First-principles data

Ni at the Σ9 symmetric tilt grain boundary with [1-10] tilt axis and (221) habit plane in fcc Ag, most stable solute configuration, Γ = 1/0.76 atoms/nm² by r2SCAN meta-GGA => shortest Ni-Ag distance from the solute 2.58 Å, Bader charge of the Ni solute 0.02 e, Hirshfeld magnetic moment of the Ni solute 0.00 μB, Voronoi volume of the Ni solute 15.8 Å³